Computed values

Formula; Space group; Case; Method; Result
(11-20)-oriented lithium borocarbide surface; P6_3/mmc, #194; 6.9 Å thick film; PBE0@PBE; CBM depth below vacuum 2.79 eV
TaWN2; P3m1; (11-20) surface, 9.2 Å film; PBEsol; workfunction 3.66 eV